Formula, Symmetry, Case, Theory, Remark, Seebeck coefficient at 300 K (doping 1e+18 per cm³) [μV/K], Seebeck coefficient at 300 K (doping 1e+19 per cm³) [μV/K], Seebeck coefficient at 300 K (doping 1e+20 per cm³) [μV/K], Seebeck coefficient at 300 K (doping 1e+21 per cm³) [μV/K]
Yb4Mg4Fe3H22, P-43m, holes, HSE06+SOC, "The holes are so heavy that they may hop rather than move in bands, which the calculation assumes", 962, 763, 565, 367
HfS2, R-3m, electrons, r2SCAN+SOC, "The undoped crystal's own electrons and holes change the coefficient by 10 μV/K or more up to 10¹⁸ per cm³ at 900 K, and the second set's often at heavier doping and lower temperature too. Those values hang on the gap, and on giving electrons and holes the same relaxation time. r2SCAN usually makes a gap too narrow. HSE06 gives these bands a gap of 1.80 eV", -572, -375, -189, -52